First-principles data

DFT (r2SCAN) predicts that Nb2SiC (space group P6_3/mmc, #194) (using the Nb2AlC cell parameters) has a mean distance to the closest neighbouring atom of 2.366 Å and an average Si-site bond length (12 nearest neighbors) of 2.963 Å.
rev-vdW-DF2 gives HfSSe (space group P6_3mc, #186) (using the ReSSe cell parameters) a mean distance to the closest neighbouring atom of 2.525 Å and an average Hf-site bond length (6 nearest neighbors) of 2.563 Å.
DFT (r2SCAN) gives PbPtO3 (space group Cmcm, #63) (using the BaPtO3 cell parameters) a mean distance to the closest neighbouring atom of 2.137 Å and an average Pb-site bond length (8 nearest neighbors) of 2.680 Å.
DFT (r2SCAN) predicts that LiMgAu8Zn2Ga4 (space group I4/mmm, #139) (using the LiMgRh8Zn2Ga4 cell parameters) has a mean distance to the closest neighbouring atom of 2.559 Å and an average Au-site bond length (14 nearest neighbors) of 2.764 Å.
DFT (r2SCAN) gives In2Ga4P3Sb3 (space group P3m1) (on the lattice of In2Al4P3Sb3) a mean distance to the closest neighbouring atom of 2.497 Å and an average Ga-site bond length (4 nearest neighbors) of 2.534 Å.
r²SCAN+rVV10 predicts that Ti3PtS4Te4 (space group P2/m) (on the lattice of Hf3PtS4Te4) has a mean distance to the closest neighbouring atom of 2.565 Å.
DFT (r2SCAN) gives Ga4AlP2As3 (space group Imm2, #44) (+2.4% biaxial (010) strain at constant perpendicular cell length) a mean distance to the closest neighbouring atom of 2.443 Å, a shortest Ga–neighbor distance in the first coordination shell of 2.410 Å and a longest center-to-vertex distance in the Ga coordination polyhedron of 2.490 Å.
DFT (r2SCAN) predicts that ordered SnS0.4Se0.6 (space group I4/mmm, #139) (using the Ge5S2Se3 cell parameters) has a mean distance to the closest neighbouring atom of 2.725 Å and an average Sn-site bond length (6 nearest neighbors) of 2.768 Å.
hybrid DFT (HSE06) gives Pb2Lu2O5 (space group P4/mmm, #123) (using the Ba2Lu2O5 cell parameters) a mean distance to the closest neighbouring atom of 2.313 Å and a mean radius of the first coordination shell around the lead site of 3.021 Å.
DFT (r2SCAN) predicts that Sr2AgHgBi2 (space group P3m1) (+1.5% biaxial strain in the (0001) plane, other dimensions held) has a mean distance to the closest neighbouring atom of 3.136 Å, a shortest Ag–neighbor distance in the first coordination shell of 2.882 Å and a longest center-to-vertex distance in the Ag coordination polyhedron of 2.886 Å.
DFT (r2SCAN) predicts that YLuSb (space group P4/nmm, #129) (using the YScSb cell parameters) has a mean distance to the closest neighbouring atom of 3.061 Å and an average Lu-site bond length (8 nearest neighbors) of 3.101 Å.
DFT (r2SCAN) gives B2 IrAl (space group Pm-3m, #221) (+1.5% biaxial (111) strain at constant perpendicular cell length) a mean distance to the closest neighbouring atom of 2.593 Å, a shortest Al–neighbor distance in the first coordination shell of 2.593 Å and a longest center-to-vertex distance in the Al coordination polyhedron of 2.627 Å.